Simulation summary

Task: estimate the r2SCAN meta-GGA result for an O atom (bonded to 1 In and 2 Ga; 3.86 Å from the defect) at interstitial H (charge -1; as a hydroxyl; nearest metals In at 2.5 Å, Zn at 2.6 Å, In at 2.6 Å, Ga at 2.8 Å and Zn at 2.8 Å) in amorphous InGaZnO4 quenched at 3 K/ps (remark: such values missed their lab check; a learned potential made the glass; it may ionize in a larger cell; metals trap two of the electrons, and in HSE06 such forms are almost never as stable as charge +1).
Answer: oxygen-17 quadrupolar coupling C_Q 3.92 MHz and quadrupolar asymmetry parameter ηQ 0.31